First-principles data

According to AMSET without the carriers' screening of phonons (r2SCAN's bands fitted to HSE06's, with spin-orbit coupling), BeCdSn2P4 (beryllium cadmium tin phosphide) in I-4, #82 has a mobility of holes at 300 K by AMSET of 300 cm²/(V s), a peak power factor with holes at 300 K by AMSET of 17.0 μW/(cm K²), a Seebeck coefficient with 10¹⁹ holes per cm³ at 300 K by AMSET of 258 μV/K, a peak figure of merit with holes at 300 K for an assumed lattice of 0.38, a mobility of holes at 300 K by AMSET along the second-best axis of 322 cm²/(V s) and a rate at which polar phonons scatter holes in the pure crystal at 300 K of 12.9 per ps.
According to AMSET without the carriers' screening of phonons (r2SCAN's bands fitted to HSE06's, with spin-orbit coupling), In2MgGeN4 in Pmn21, #31 (temperature: 300, bands: hse06, carriers: holes, doping: 19) has a mobility of holes at 300 K by AMSET of 28 cm²/(V s), a mobility of holes at 300 K by AMSET along the second-best axis of 23 cm²/(V s), a share of polar phonons in the pure crystal's scattering of holes at 300 K of 63 %, a rate at which polar phonons scatter holes in the pure crystal at 300 K of 23.7 per ps, a mobility with 10¹⁹ holes per cm³ at 300 K by AMSET of 13 cm²/(V s) and a conductivity with 10¹⁹ holes per cm³ at 300 K by AMSET of 22 S/cm.